First-principles data

At the r2SCAN+rVV10 level, triclinic (B$_{2}$P$_{3}$H$_{12}$)(BF$_{4}$) (space group P1) shows a theoretical band gap of 6.3 eV.
At the G₀W₀@HSE06 with spin-orbit coupling level, Mg2InSbTe2 (space group P3m1) (start: HSE06) shows a theoretical band gap of 1.5 eV.
At the DD-RSH-CAM with spin-orbit coupling level, tetragonal PbTiO3 (space group P4mm) shows a theoretical band gap of 3.8 eV.
At the DFT-HSE06 level, Sr2AlTaO6 (space group R-3m) shows a theoretical band gap of 4.2 eV.
According to r2SCANh, Ni3MnO6 (space group P-1) has a theoretical band gap of 1.8 eV.
According to DFT-r2SCAN, tetragonal Mn$_{4}$CuGa$_{2}$ (space group I4/mmm) has a theoretical band gap of 0.0 eV.
At the DFT-HSE06 level, monoclinic BeZn$_{3}$Al$_{4}$Sb$_{4}$Te$_{4}$ (space group Pm) shows a theoretical band gap of 1.8 eV.
According to HSE06+D3, PtHf5Zr6S24 (space group P-31m) has a theoretical band gap of 1.5 eV.